| Formula | Symmetry | Method | Cell volume per atom [Å³ per atom] |
|---|---|---|---|
| PdLiPt<sub>3</sub> | P2/m, monoclinic | PBEsol | 14 |
| InGaNAs | P3m1 | SevenNet-0 (machine-learned potential) | 20 |